Computed values

Crystal & Space group & System & Theory & Remark & Result \\
\hline
Mn2ReFeB4 & Pm & - & PBEsol+DMFT & - & maximum long-time d-shell magnetic moment in the paramagnetic phase 1.784 Bohr magnetons; max. instantaneous d moment 2.524 Bohr magnetons \\
Mo₃S₄Se₂ & P3m1 & fixed Zr₃S₄Se₂ cell & PBEsol+DMFT & - & maximum long-time d-shell magnetic moment in the paramagnetic phase 1.561 Bohr magnetons; max. instantaneous d moment 2.292 Bohr magnetons; m*/m_band 2.584 \\
B2 AlCo & - & under +3% shear between [001] and [110] & PBEsol+DMFT & - & maximum long-time d-shell magnetic moment in the paramagnetic phase 0.140 Bohr magnetons; max. instantaneous d moment 1.314 Bohr magnetons; m*/m_band 1.379 \\
Ni₃Au₂ & I4/mmm & at 3 GPa & PBEsol+DMFT & - & maximum long-time d-shell magnetic moment in the paramagnetic phase 0.417 Bohr magnetons; max. instantaneous d moment 1.027 Bohr magnetons; m*/m_band 2.672 \\
Al₃Pd₂RuZr₃ & P6̄2m & - & PBEsol+DMFT & - & maximum long-time d-shell magnetic moment in the paramagnetic phase 0.053 Bohr magnetons; max. instantaneous d moment 1.455 Bohr magnetons; m*/m_band 1.016 \\
Ni₂PdCo & R3m & biaxial ε∥ = +1.2%, (0001) plane & PBEsol+DMFT & - & maximum long-time d-shell magnetic moment in the paramagnetic phase 1.284 Bohr magnetons; max. instantaneous d moment 1.787 Bohr magnetons; m*/m_band 2.789 \\
FeBa₂H₆ & Fm3̄m & - & PBEsol+DMFT & - & maximum long-time d-shell magnetic moment in the paramagnetic phase 0.001 Bohr magnetons; max. instantaneous d moment 1.257 Bohr magnetons \\
NbCrBa₂O₆ & Fm3̄m & - & PBEsol+DMFT & not the ground state & maximum long-time d-shell magnetic moment in the paramagnetic phase 2.903 Bohr magnetons; max. instantaneous d moment 3.059 Bohr magnetons \\
RuW₂Ta₃ & P4/mmm & - & PBEsol+DMFT & - & maximum long-time d-shell magnetic moment in the paramagnetic phase 0.078 Bohr magnetons; max. instantaneous d moment 1.495 Bohr magnetons; m*/m_band 1.024 \\
Al₅NiHf & P4/mmm & - & PBEsol+DMFT & - & maximum long-time d-shell magnetic moment in the paramagnetic phase 0.006 Bohr magnetons; max. instantaneous d moment 0.936 Bohr magnetons; m*/m_band 1.024 \\
AlIrCoTi & Pmmm & fixed TiCoNiAl cell & PBEsol+DMFT & - & maximum long-time d-shell magnetic moment in the paramagnetic phase 0.399 Bohr magnetons; max. instantaneous d moment 1.571 Bohr magnetons; m*/m_band 1.536 \\
Ga₂FeTe₄ & P4̄2m & uniaxial [001] strain of -1.2% & PBEsol+DMFT & not the ground state & maximum long-time d-shell magnetic moment in the paramagnetic phase 3.029 Bohr magnetons; max. instantaneous d moment 3.115 Bohr magnetons \\
VCo2Al & Fm-3m & - & PBEsol+DMFT & - & maximum long-time d-shell magnetic moment in the paramagnetic phase 0.573 Bohr magnetons; max. instantaneous d moment 1.852 Bohr magnetons; m*/m_band 2.006 \\
TiCu & Pmma & - & PBEsol+DMFT & - & maximum long-time d-shell magnetic moment in the paramagnetic phase 0.303 Bohr magnetons; max. instantaneous d moment 1.702 Bohr magnetons; m*/m_band 1.280 \\
TiPt2S2Se4 & P3m1 & - & PBEsol+DMFT & - & maximum long-time d-shell magnetic moment in the paramagnetic phase 0.046 Bohr magnetons; max. instantaneous d moment 1.444 Bohr magnetons \\
CrTa₃ & Pm3̄n & fixed Mo₃Cr cell & PBEsol+DMFT & - & maximum long-time d-shell magnetic moment in the paramagnetic phase 0.738 Bohr magnetons; max. instantaneous d moment 2.117 Bohr magnetons; m*/m_band 1.392 \\